## kesterite-type ZnCu2GeTe4, Hf_Cu (site 2 of 2), 1 in 8
SCAN+rVV10 results
remark: doubtful: it includes the strain energy of another functional's geometry
substitution energy: 0.5 eV

## Ca3Gd4O9 (space group R3), In substituting for Ca (site 3 of 3), 1 in 6
SevenNet-l3i5 (machine-learned potential) results
substitution energy: 3.9 eV